| crystal | case | method | remark | result |
|---|---|---|---|---|
| H/Si0.5Ge0.5(100)-(2×1) (1 H per dimer atom) + HCl (4.9 nm⁻²) | recoil ejection of Cl from the surface, T = 0 K, cell area A = 1.22 nm², outward recoil ⊥ surface, outermost Cl bound to 1 surface Si | r²SCAN molecular dynamics | not checked against measurements | residual outward E_trans of escaped Cl3Si (est., E_recoil = 4.294 eV) 0.13 eV; residual outward E_trans of escaped Cl3Si (est., E_recoil = 6.156 eV) 0.69 eV; residual outward E_trans of escaped Cl3Si (est., E_recoil = 6.515 eV) 0.72 eV |
| Si(100)-(2×1):H surface (initially one H per dimer atom) with HCl added at a coverage of 3.4 nm⁻² | recoil ejection of Cl from the surface, T = 0 K, cell area A = 1.18 nm², outward recoil ⊥ surface, outermost Cl bound to 1 surface Si | r²SCAN molecular dynamics | not checked against measurements | residual outward E_trans of escaped Cl3Si (est., E_recoil = 4.685 eV) 0.04 eV; residual outward E_trans of escaped Cl3Si (est., E_recoil = 5.323 eV) 0.41 eV; residual outward E_trans of escaped Cl3Si (est., E_recoil = 6.193 eV) 0.48 eV; residual outward E_trans of escaped Cl3Si (est., E_recoil = 6.534 eV) 0.41 eV |